DFT results

crystal  symmetry  method  remark  B/G ratio  longitudinal acoustic velocity [km/s]  transverse acoustic velocity [km/s]  mean sound velocity v_m [km/s]  θ_D [K]  minimum lattice contribution to the thermal conductivity [W/(m K)]
YZr2In  Cmcm  r²SCAN  metallic, and in good metals electrons carry most of the heat  2.36  4.21  2.19  2.45  246  0.54
Pt₂InSn₂  P6₃/mmc  r²SCAN  metallic, and in good metals electrons carry most of the heat  3.07  3.85  1.84  2.06  221  0.54
Mg₃Fe₂O₇  Cmc2₁  r²SCAN+U  -  2.04  7.93  4.32  4.82  671  2.0
TmRu₃B₂  P6/mmm  r²SCAN  metallic, and in good metals electrons carry most of the heat  2.15  6.08  3.26  3.64  462  1.3
ordered MgSe₀.₇₅S₀.₂₅  R3m  r²SCAN+rVV10  -  2.96  5.04  2.43  2.74  278  0.64
MgTiPtZn  F-43m  r²SCAN  -  2.49  4.87  2.49  2.79  336  0.89
TcH₃C₂O₂Cl₂  P-1  r²SCAN+rVV10  -  1.49  3.07  1.83  2.03  254  0.67
HfPt₆Al  P4/mmm  r²SCAN  metallic, and in good metals electrons carry most of the heat  2.55  4.50  2.29  2.56  306  0.82